Calculated properties

cubic LiNbFeSn (F-43m) was studied in DFT-PBEsol (remark: without LO-TO splitting), where its top zone-centre optical mode equals 462 cm⁻¹.